First-principles data

Compound & Symmetry & Case & Method & Atomic volume [Å3/atom] \\
\hline
ZnMg$_{2}$O$_{3}$ & Immm & - & BLYP & 10.1 \\
MoWO$_{6}$ & P4/mmm & ordering with P4/mmm symmetry, 33% of pairs unlike & MACE-MPA-0 (machine-learned potential) & 14.3 \\